Simulation summary

cubic Li₃CuCl₄ (P-43m) by r2SCAN → energy of formation -1.69 eV per atom
monoclinic FeRuF₈ (C2/m) by r2SCAN → energy of formation -2.20 eV per atom
tetragonal Be₃(SO₄)₂Cl₂ (I-42d) by HSE06 → energy of formation -1.83 eV per atom
tetragonal Ba₃FeIrO₇ (I4mm) by r2SCAN → energy of formation -2.16 eV per atom
rhombohedral ZnMnSn₂O₆ (R3) by r2SCAN+U → energy of formation -1.89 eV per atom
cubic LuRuCdH₆ (F-43m) by r2SCAN → energy of formation -0.29 eV per atom
cubic TlBa₂UO₆ (Fm-3m) by r2SCAN+U → energy of formation -2.81 eV per atom
triclinic Ra₂P₂PoS₅ (P1) by r2SCAN+D4 → energy of formation -1.22 eV per atom
cubic K₂LiCoH₆ (Fm-3m) by r2SCAN → energy of formation -0.29 eV per atom
triclinic Mg₂FeMoO₆ (P1) by r2SCAN+U → energy of formation -2.30 eV per atom
trigonal CsLi₃Cd₂Se₄ (P-3m1) by r2SCAN → energy of formation -1.16 eV per atom
hexagonal NaAlC (P6₃/mmc) by r2SCAN → energy of formation 0.12 eV per atom
hexagonal LiBaBi (P6₃/mmc) by r2SCAN+rVV10 → energy of formation -1.03 eV per atom
rhombohedral potassium vanadium trifluoride (KVF₃) (R-3m) by PBE0 → energy of formation -3.14 eV per atom
LaAuO2 (R-3m) by HSE06 → energy of formation -2.26 eV per atom
orthorhombic KHgBi (Pnma) by LDA → energy of formation -0.36 eV per atom
rhombohedral AgRuF₆ (R-3) by PBE → energy of formation -1.64 eV per atom
orthorhombic LiSiP (Imm2) by HSEsol → energy of formation -0.40 eV per atom
triclinic NdCuW₂O₈ (P-1) by r2SCAN → energy of formation -2.44 eV per atom
trigonal NiPdAl₃ (P-3m1) by r2SCAN → energy of formation -0.71 eV per atom
triclinic ZnNi₂F₉ (P1) by r2SCAN+U → energy of formation -1.86 eV per atom
orthorhombic Sr₂Pd₃Si₅ (Ibam) by r2SCAN → energy of formation -0.66 eV per atom
orthorhombic VRuPt (Imm2) by r2SCAN → energy of formation -0.27 eV per atom
tetragonal La₂Cr₂O₃Se₂ (I4/mmm) by r2SCAN → energy of formation -2.46 eV per atom
orthorhombic Rb₂NiPdF₆ (Pmma) by r2SCAN+U → energy of formation -2.40 eV per atom
monoclinic Cs₂Co₂O₃(O₂) (P2₁/c) by r2SCAN+U → energy of formation -1.25 eV per atom
NiMnO2 (Fd-3m) by r2SCAN+U → energy of formation -1.60 eV per atom
tetragonal Zr₄Ni₄Si₇ (I4/mmm) by r2SCAN → energy of formation -0.80 eV per atom
OsBeSi (Pnma) by r2SCAN → energy of formation -0.43 eV per atom
orthorhombic diarsenic trioxide (As₂O₃) (P2₁2₁2₁) by r2SCAN+D4 → energy of formation -1.27 eV per atom [experiment: As2O3 (claudetite (monoclinic), P21/c): formation enthalpy -654.8 kJ/mol]
SbICl2F6 (P2/c) by r2SCAN+D4 → energy of formation -1.79 eV per atom
hexagonal GdFe₆Sn₆ (P6/mmm) by r2SCAN → energy of formation -0.07 eV per atom